With GGA-PBEsol, we obtain for TiNbAl [P63/mmc] (under +1.2% shear between [11-20] and [1-100]) a wavenumber of the lowest-lying optical phonon at the Brillouin zone centre (negative if imaginary) of 116.5 cm^-1. Calculations on ScYN2 [Cmmm] with r²SCAN yield an E_f of -2.05 eV per atom. With DSH, we obtain for full-Heusler TiFe2Ge [Fm-3m] a calculated band gap of 1.92 eV. With PBE0, we obtain for rock-salt cadmium sulphide ([111] axis strained uniaxially by -1%) a calculated band gap of 1.48 eV. In the lab, unstrained CdS (P63mc) shows a band gap of 2.4 eV (295 K). With HSE, we obtain for Cs3TlF4 [R3m] (biaxially strained by -2% in the (0001) plane) an a of 8.374 Å, a lattice parameter c of 10.62 Å, a density of 5.247 g/cm³, an average nearest-neighbour interatomic distance of 2.708 Å, a minimum first-shell coordination distance d_min of Tl of 2.428 Å and a longest Tl–X distance (X = first-shell neighbor) of 2.428 Å. Calculations on Cd6S5Se [C2/m] with HSE yield a calculated smallest direct gap of 0.941 eV. Calculations on L12 MnPt3 [Pm-3m] (-1% biaxial strain in the (111) plane) with r²SCAN (remark: without LO-TO splitting) yield a highest-frequency Γ mode without LO–TO splitting of 217 cm^-1. Calculations on triiron nitride [P6322] with GGA-PBEsol yield a wavenumber of the lowest-lying optical phonon at the Brillouin zone centre (negative if imaginary) of 137.6 cm^-1.